We ran r2SCAN meta-GGA on GaSn (Cmcm) and found that its average net Bader charge per Ga atom is -0.02 e and its average net Bader charge per Sn atom is 0.02 e.
When La3BiTe6 (Cmc21) is calculated with r2SCAN+rVV10, the hole eff. mass (a direction) is 0.24 m₀, the m<sub>h</sub>* along c is 1.1 m₀ and the b-axis hole effective mass is 25 m₀.
We ran r2SCAN+U on Ge<sub>2</sub>NaO<sub>6</sub>V (C2/c) and found that its energy offset ΔE to the next same-spin valence band is 0.02 eV.
When Ga<sub>4</sub>Rh<sub>3</sub>Y<sub>2</sub>Zn (P-4m2) is calculated with r2SCAN meta-GGA, the EFG tensor eigenvalue V<sub>zz</sub> for Y is 5.79 ×10²¹ V/m², the EFG asymmetry parameter η at the Y site is 0.01, the EFG tensor eigenvalue V<sub>zz</sub> for Zn is 2.27 ×10²¹ V/m², the EFG asymmetry parameter η at the Zn site is 0.00, the size of the Zn NMR quadrupolar coupling C<sub>Q</sub> is 6.70 MHz and the highest-frequency Zn NQR line is 2.01 MHz.
When CuMn2Ti3(PO4)6 (P1) is calculated with HSE06 hybrid DFT, the maximum absolute site-projected moment within Mn spheres is 4.33 μB and the maximum absolute site-projected moment within Cu spheres is 0.82 μB.
When C<sub>2</sub>H<sub>5</sub>N<sub>3</sub>NaO<sub>4</sub>PS (P-1) is calculated with r2SCAN+rVV10, the G is 8.4 GPa, the E-modulus is 22.6 GPa, the Poisson ratio is 0.35, the mass density is 1.95 g/cc, the bulk modulus B is 22.5 GPa and the universal anisotropy factor A<sub>U</sub> is 2.5.
We ran r2SCAN meta-GGA on Np<sub>2</sub>O<sub>5</sub> (C2/c) and found that its Pugh ratio (K/G) is 2.27, its longitudinal elastic wave velocity (v<sub>l</sub>) is 4.63 km s⁻¹, its transverse acoustic velocity is 2.44 km s⁻¹, its average sound velocity is 2.73 km s⁻¹, its Debye temperature (Θ<sub>D</sub>) is 321 K and its lower limit of lattice thermal conductivity is 0.83 W/mK.
When ScZrV2Sb2 (I4mm) is calculated with r2SCAN meta-GGA, the shortest V–Sb bond length is 2.80 Å, the shortest Zr–Sb bond length is 2.90 Å and the shortest Sc–Sb bond length is 2.91 Å.
We ran HSE06 hybrid DFT on ordered AgIn<sub>0.5</sub>Ga<sub>0.5</sub>O<sub>2</sub> (P-3m1) and found that its calculated band gap E<sub>g</sub> is 1.8 eV.
When ordered ZnGe<sub>0.5</sub>Si<sub>0.5</sub>N<sub>2</sub> (P2<sub>1</sub>) is calculated with HSE06 hybrid DFT, the calculated band gap E<sub>g</sub> is 4.2 eV.
We ran r2SCAN meta-GGA on HfYZn<sub>4</sub> (Pmmm) and found that its real relative permittivity (n² − k²) at 633 nm is -5.2 and its dielectric loss factor ε″ at 633 nm wavelength is 14.
When Al<sub>2</sub>Au<sub>8</sub>Cu<sub>3</sub> (Cmmm) is calculated with r2SCAN meta-GGA, the average volume per atom is 17 Å^3/atom.